DFT results

ωB97X-D3(BJ) predicts that the gas-phase protolysis Ti(NH2)3Br + NH3 → Ti(NH2)4 + HBr has a S(products) − S(reactants) at 298 K and 1 bar of 4.8 J/(mol K) and a zero-point vibrational energy contribution to the heat of reaction of -13.7 kJ mol⁻¹.
ωB97X-D3(BJ) gives the gas-phase ligand exchange Mo(CH2CHCH2)Cp(CO)2 + SiH3N(CH3)2 → Mo(N(CH3)2)Cp(CO)2 + SiH3CH2CHCH2 a S(products) − S(reactants) at 298 K and 1 bar of 20.1 J/(mol K) and a zero-point vibrational energy contribution to the heat of reaction of -4.8 kJ mol⁻¹.
ωB97X-D3(BJ) gives the ligand-exchange pathway from IrHF5 + BH3 to IrH2F4 + BH2F in the gas phase (remark: a species has a lower, rearranged form) a S(products) − S(reactants) at 298 K and 1 bar of 16.6 J/(mol K) and a zero-point vibrational energy contribution to the heat of reaction of 4.7 kJ mol⁻¹.
ωB97X-D3(BJ) predicts that the gas-phase silylation reaction NbBr5 + SiH2Cl2 → Nb(SiHCl2)Br4 + HBr (remark: an atom bridges the metal and another atom in the product) has a S(products) − S(reactants) at 298 K and 1 bar of -12.4 J/(mol K) and a zero-point vibrational energy contribution to the heat of reaction of -5.4 kJ mol⁻¹.
ωB97X-D3(BJ) predicts that the protonolysis reaction AlH(CH3)(NH2)(g) + NH3(g) → AlH(NH2)2(g) + CH4(g) has a S(products) − S(reactants) at 298 K and 1 bar of -19.0 J/(mol K) and a zero-point vibrational energy contribution to the heat of reaction of 0.8 kJ mol⁻¹.
ωB97X-D3(BJ) predicts that the gas-phase ligand exchange SiHCl3 + BBr3 → SiHBrCl2 + BBr2Cl has a S(products) − S(reactants) at 298 K and 1 bar of 18.5 J/(mol K) and a zero-point vibrational energy contribution to the heat of reaction of 0.2 kJ mol⁻¹.
ωB97X-D3(BJ) predicts that the vapor-phase abstraction reaction of SiCl(CH3)3 with oxygen atoms producing SiCl(CH2)(CH3)2 and OH has a S(products) − S(reactants) at 298 K and 1 bar of 40.4 J/(mol K) and a zero-point vibrational energy contribution to the heat of reaction of -13.7 kJ mol⁻¹.
ωB97X-D3(BJ) gives the ligand-exchange pathway from IrF6 + Al(CH3)3 to Ir(CH3)F5 + Al(CH3)2F in the gas phase a S(products) − S(reactants) at 298 K and 1 bar of 36.6 J/(mol K).